- Cu2Au8Sn (space group C2/m), 119Sn Mössbauer spectrum: r2SCAN δ(Sn) relative to CaSnO₃ or SnO₂ 2.23 mm/s, quadrupole splitting (QS) at the Sn site 0.64 mm/s, Vzz at the Sn nucleus -7.73 ×10²¹ V/m², Sn quadrupolar asymmetry parameter ηQ 0.10